Calculated properties

transition-state theory on ωB97M-V//r²SCAN+rVV10 run on amorphous SiO2 surface with an F coverage of 4.1 nm⁻², ligand transfer F* + BBr3 → Br* + BFBr2, which hands Br to a top Si atom (originally bonded to 3 O and 1 F), 1.45 nm² cell (remark: r2SCAN+rVV10 missed its lab check on barriers; one patch of a glass that a learned potential made; the surface is metastable, as it has a lower form) finished: log10 of the rate of passing over the activation barrier in s⁻¹ per available site, gas reactant at 1 Torr, 150 °C = -12.6, log10 of the rate of passing over the activation barrier in s⁻¹ per available site, gas reactant at 1 Torr, 250 °C = -10.1, log10 of the rate of passing over the activation barrier in s⁻¹ per available site, gas reactant at 1 Torr, 350 °C = -8.4, log10 of the surface reaction rate constant in s⁻¹ at 150 °C, from the adsorbed state = -6.9, log10 of the surface reaction rate constant in s⁻¹ at 250 °C, from the adsorbed state = -3.3, log10 of the surface reaction rate constant in s⁻¹ at 350 °C, from the adsorbed state = -0.9
HSE06 hybrid DFT run on monoclinic ZrO2 [P2_1/c], zirconium self-interstitial, net spin 1 μB at charge +1 and 0 μB at charge 0 (remark: the host also self-traps holes; such values missed their lab check) finished: spectral width of the emission at T = 0 K (h⁺ capture, initial q = 0) = 0.44 eV
r²SCAN+rVV10 run on Y-doped polar orthorhombic Hf0.75Zr0.25O2 (Pca2₁) with Y on 12.5% of cation sites and charge-compensating vacancies on 3.12% of O sites, stress-free, one quasi-random Hf21Zr7Y4O62 cell finished: theoretical density = 8.744 g/cc, effective polar phonon frequency = 291 1/cm
r²SCAN + one-dimensional multiphonon theory with HSE06 coupling run on beta-Si3N4, germanium-germanium pair (Ge_{Si}–Ge_{Si}), net spin 0 μB at charge 0 and 1 μB at charge -1 (remark: one charge is never the lowest (negative U); the pair isn't bound at some charges; from an extrapolated curve; such values missed their lab check badly, and real capture can be far faster) finished: direct multiphonon electron capture cross-section at 300 K, charge state 0 = 3.6e-18 cm²
r2SCAN meta-GGA run on CoSi [P213], B trapped at a vacancy of Si, B next to 7 Co and 6 Si, including the vacancy's formation, B taken from α-rhombohedral B, removed Si referred to the pure element (remark: not checked against measurements) finished: solution energy without ZPE correction = 1.65 eV
rev-vdW-DF2 run on bare cobalt (0001) substrate, band of the bend of NH bonded to C and two Co (the 3rd highest in wavenumber of 3 such; one mode per cell) at the reacting site after the step aniline → NHPh* + H* (aniline dissociates at a bond to H), 0.8 nm² cell (remark: such values missed their lab check in r2SCAN+rVV10; the product may have lower forms) finished: wave number (harmonic) = 636 1/cm
r²SCAN+rVV10 run on fivefold-coordinated site on ScF3(100), reaction Sc* + 3 F* + CH3COOH(g) → Sc vacancy + ScF2(CH3COO)(g) + HF(g) at a top Sc atom (originally bonded to 5 F), 1.62 nm² cell (remark: this method missed its lab check on which materials etch; includes a rearrangement of the surface; the vacancy's form may be peculiar to r2SCAN+rVV10) finished: energy of the overall reaction per atom removed = 4.94 eV
RPBE on r²SCAN+rVV10 geometries run on a shorted capacitor of tetragonal (P4mm) BaTiO3 (001) on SrO-ended SrRuO3(001) and under SrO-ended SrMoO3(001), 17 cation planes thick, ending in TiO2, cubic perovskite SrRuO3 and cubic perovskite SrMoO3 strained to fit the film, abrupt single-domain model, polarized away from the top interface, reached by spontaneous reversal from the opposite polarity (remark: not checked against measurements; sensitive to the k-mesh; sensitive to spin; a band edge is near the Fermi level in r2SCAN+rVV10, so carriers may spill into the film) finished: internal electric field along the film normal (positive along the polarization) = -0.7 MV/cm
r²SCAN+rVV10 run on non-crystalline Hf2Si2O5N2, reaction Si-O + H2 → Si-H + H-O of one molecule with one Si-O bond, at one 1.64 Å bond picked for a low transition state, with the attacked Si bonded to 3 O and 1 N, and the leaving O to 1 Si and 2 Hf at angles of 90° and 138° to the bond, in the product (remark: a learned potential made the glass; other bonds change too; the attacked bond doesn't fully break) finished: partial charge of the attacked silicon from Bader analysis = 3.11 e, partial charge (Bader) on the leaving O = -1.45 e, Bader effective charge of the attacking H atom from the molecule = -0.70 e, net Bader charge on the transferring H = 0.66 e
r²SCAN+rVV10 run on Ru(0001), with a quarter layer of O in hcp hollows (2×2), band of the symmetric C-H stretch of CH3 bonded to N (6 modes per cell) at the reacting site after the step Ti(NMe2)4 → Ti(NMe2)3* + NMe2*, 1.0 nm² cell (remark: the product may have lower forms) finished: mean bond distance of the stretching bonds = 1.102 angstrom, Cartesian harmonic force constant k coupling the two atoms along their bond = 27.3 eV/Å²
HISS run on GaAs, hydrogen-vacancy pair (H_{i}–v_{As}), net spin 0 μB at charge 0 and 1 μB at charge -1, in a metastable form at charge 0 and -1 (remark: one charge is never the lowest (negative U)) finished: ΔQ (0/-1) = 4.96 amu^½ Å, largest single-atom relaxation between charge states 0 and -1 = 0.54 angstrom
optB88-vdW//rev-vdW-DF2 run on surface reaction (CH3)3CNH2* → CH3C(CH2)(CH3)NH2* + H* over Ir(111) at a Me-amd coverage of 2.5 per nm², 1.61 nm² cell, Me-amd: N,N'-dimethylacetamidinate (remark: the same calculation in rev-vdW-DF2 missed its lab check on clean surfaces' barriers; any barrier to entering the layer is left out) finished: saddle-point energy with respect to the gaseous reactant = -0.25 eV
ωB97M-V/SMD//B3LYP-D4 run on Si-Si bond of SiF-Si at a corner of an H-terminated ten-atom silicon cluster (a (111) surface model), oxidized by the HO2⁻ anion in water, 3 further explicit waters, etchant at 1 mol/L, multistep oxidation (remark: this method missed its lab check; the change with temperature is unreliable) finished: overall free-energy barrier ΔG‡ (80 °C, largest climb from the reactants or any earlier minimum, even an off-pathway one) = 52.0 kJ/mol, log₁₀(k_TST/s⁻¹) per bond (80 °C, [etchant] = 1 M) = 5.2
optB86b-vdW on r²SCAN geometries run on Nb4N3 [I4/mmm], interstitial rhenium (remark: not checked against measurements) finished: E_sol(Re) vs. bulk Re = 7.09 eV
r2SCAN meta-GGA run on amorphous In-Ga-Zn oxide (In:Ga:Zn = 2:1:3), O atom (bonded to 2 In, 1 Ga and 1 Zn; 3.10 Å from the defect) at an O vacancy (charge 0; the missing O was bonded to 1 In, 1 Ga and 1 Zn; nearest metals Ga at 1.7 Å, Zn at 1.7 Å, In at 2.2 Å, In at 3.0 Å and Zn at 3.3 Å) (remark: not checked against measurements; a learned potential made the glass; with the core hole its sign may differ) finished: O 1s binding energy shift in the initial-state approximation, relative to the O mean in the pristine film = 0.35 eV, O 1s BE shift (initial state only, same atom, defective minus pristine) = 0.04 eV
r2SCAN meta-GGA run on amorphous In-Ga-Zn-O (In:Ga:Zn = 1:4:1), In atom (neighbours O at 2.09, 2.15, 2.19, 2.19 and 2.30 Å; H at 1.83 Å; nearest metal Ga at 3.00 Å; 1.83 Å from the defect) at an O vacancy holding two H (charge 0; as two H on metals; the missing O was bonded to 1 In, 1 Ga and 2 Zn; nearest metals Zn at 1.9 Å, Zn at 2.0 Å, In at 2.2 Å, Ga at 2.3 Å and Ga at 3.6 Å) (remark: such values missed their lab check, which had only other elements; a learned potential made the glass; includes a lasting rearrangement of the glass) finished: indium-115 quadrupolar coupling C_Q = -131 MHz, quadrupolar asymmetry parameter η_Q = 0.53
RPBE run on CdS [F-43m], in tension along [100], other stresses relaxed (remark: past the first instability in r2SCAN) finished: true axial stress σ_t under 55% tensile strain = 18.7 GPa, true axial stress σ_t under 57.5% tensile strain = 18.3 GPa
r²SCAN molecular dynamics run on SiGe [F-43m], Si recoil, bonded to 4 Ge, 144-atom cell at 0 K, kicked along [-1 0.15 0.55], 46° from pointing at a bonded neighbour, on a line that passes 1.1 Å from the Ge atom 4.5 Å ahead, one trajectory after a recoil of 29.7 eV finished: recoil atom displacement after 413.19 fs = 1.38 angstrom, recoil atom displacement after 618.84 fs = 2.50 angstrom, recoil atom displacement after 929.35 fs = 2.97 angstrom, recoil atom displacement after 1396.23 fs = 1.62 angstrom
HSE06 on r²SCAN geometries run on amorphous In-Ga-Zn-O (In:Ga:Zn = 3:2:1), O atom (bonded to 3 In and 1 Zn; 1.65 Å from the defect) at interstitial H (charge +1; as a hydroxyl; nearest metals Ga at 2.4 Å, Zn at 2.4 Å, Zn at 2.6 Å, In at 2.6 Å and In at 2.7 Å) (remark: such values missed their lab check; a learned potential made the glass) finished: C_Q(¹⁷O) = 4.82 MHz
LAK on r²SCAN geometries run on In-Ga-O in the amorphous phase (In:Ga at. ratio 1:5), Ga atom (bonded to 5 O; to 6 O without the defect; 2.36 Å from the defect) at an O vacancy with two H 4.2 and 7.2 Å away (charge +2; as one H on metal and a hydroxyl; the missing O was bonded to 3 Ga; the metals nearest to the vacant site are Ga at 1.9 Å, Ga at 2.2 Å, Ga at 2.3 Å, Ga at 3.0 Å and Ga at 3.0 Å) (remark: such values missed their lab check; a learned potential made the glass) finished: gallium-71 quadrupolar coupling C_Q = -17.0 MHz
r²SCAN+rVV10 run on CO2 adsorbed on bare rutile-phase SnO2(110), coverage 0.78 per nm², intact (remark: depends on the slab's thickness) finished: adsorption energy, defined as E(adsorbate/surface) − E(surface) − E(free adsorbate) = -0.80 eV
RPBE on rescaled r²SCAN geometries run on TiSi2 [Cmcm], unsupported (001) film with a thickness of 1.78 nm, made, 10 atomic layers, 300 K, current along [1-10] (remark: not checked against measurements) finished: ballistic conductance divided by width (G_b/W) = 3.21 G₀/nm, ballistic conductance per unit cross-sectional area = 0.138 ×10¹⁵ S/m², ratio of ballistic conductance per cross-sectional area to that of the bulk = 0.581, ratio of electrical conductivity to that of the bulk for a common constant relaxation time = 0.387
HSE06 (partly with r²SCAN force constants) + T-matrix and Boltzmann transport run on GaN, substitutional bismuth on the gallium site, charge +2, no free-carrier scattering, 1e20 defects/cm³, averaged over directions (remark: the same calculation in r2SCAN missed its lab check on dopants that give free carriers; the defect's scattering is probably a little low; from a small supercell, whose images affect the defect strongly) finished: κ_L reduction at 300 K = 61 %, additional thermal resistivity at 300 K = 6.6 m K/kW
r2SCAN meta-GGA run on InP, substitutional niobium on the indium site, in its lowest form at each charge finished: isotropic elastic dipole in charge state +2 with the Fermi level at the VBM (positive for lattice expansion) = 0.4 eV